Calculated properties

formula	symmetry	method	magnetic moment [μB/atom]
MgSb<sub>8</sub>	R-3, No. 148	r2SCAN+rVV10	0.0